Simulation summary

r2SCAN predicts that AsAuF7 in Imma has a net magnetic moment of 0.00 μB per atom. r2SCAN gives SrNb10SiO19 in P63 a net magnetic moment of 0.00 μB per atom. r2SCAN predicts that As2Bi2Sc5 in Cmce has a net magnetic moment of 0.30 μB per atom. r2SCAN gives N8Na4Np3Sc in C2/m a net magnetic moment of 0.12 μB per atom. r2SCAN+U+rVV10 gives AuBr6CuRb in P1 a net magnetic moment of 0.11 μB per atom. r2SCAN+rVV10 predicts that C12H12CoO6 in P2_1/c has a net magnetic moment of 0.10 μB per atom. r2SCAN gives PdTi3Zn6 in P2_1/m a net magnetic moment of 0.00 μB per atom. r2SCAN+U gives O10P2PuRa2 in C2/m a net magnetic moment of 0.13 μB per atom. r2SCAN gives BaRh(BO3)2 in R-3 a net magnetic moment of 0.00 μB per atom. r2SCAN predicts that CrPt2Sn4 in R-3m has a net magnetic moment of 0.52 μB per atom. r2SCAN gives Y3Co11B4 in P6/mmm a net magnetic moment of 0.58 μB per atom. When Y3Co11B4 (P6/mmm) is measured, the saturation moment per atom is 0.261 μB. r2SCAN+U+rVV10 predicts that Br6Pb2V in R-3 has a net magnetic moment of 0.00 μB per atom. r2SCAN+U predicts that NaCrW2O8 in P2/c has a net magnetic moment of 0.00 μB per atom. r2SCAN gives Ce5N4O in Immm a net magnetic moment of 0.00 μB per atom. r2SCAN+rVV10 gives BiI3-type AmI3 a net magnetic moment of 1.50 μB per atom. r2SCAN predicts that Fe17Gd2N3 in R-3m has a net magnetic moment of 1.39 μB per atom. r2SCAN+U gives Fe4O2(O3)(AsO4)3(O2)2 in Cmm2 a net magnetic moment of 0.00 μB per atom. r2SCAN+U gives Ba2Cl4Cu4O11Te4 in P-1 a net magnetic moment of 0.00 μB per atom. r2SCAN predicts that Ni9WZn2 in P4/mmm has a net magnetic moment of 0.00 μB per atom. r2SCAN predicts that Ca2Ga3Ir4Mn in P-4m2 has a net magnetic moment of 0.00 μB per atom. r2SCAN gives RhY2 in C2/m a net magnetic moment of 0.11 μB per atom. r2SCAN gives CrIr3Ti4 in P4/mmm a net magnetic moment of 0.02 μB per atom. r2SCAN predicts that Sc6MnRu5 in Immm has a net magnetic moment of 0.00 μB per atom. r2SCAN+U+rVV10 gives KCu2Cl4 in Fddd a net magnetic moment of 0.14 μB per atom. r2SCAN gives CoPd5 in Cmmm a net magnetic moment of 0.66 μB per atom. r2SCAN gives CoPdSe3 in P-1 a net magnetic moment of 0.22 μB per atom. r2SCAN predicts that Co2Ni3Pt3 in Immm has a net magnetic moment of 0.93 μB per atom. r2SCAN predicts that Au2Yb in I4/mmm has a net magnetic moment of 0.00 μB per atom. r2SCAN predicts that NbRh in Amm2 has a net magnetic moment of 0.00 μB per atom. r2SCAN+rVV10 gives Cl4I2K2Os in C2/m a net magnetic moment of 0.00 μB per atom. r2SCAN+U predicts that Cu3EuO8Pb2Sr2 in P4/mmm has a net magnetic moment of 0.00 μB per atom. r2SCAN gives Pt2VZn in I4/mmm a net magnetic moment of 0.00 μB per atom.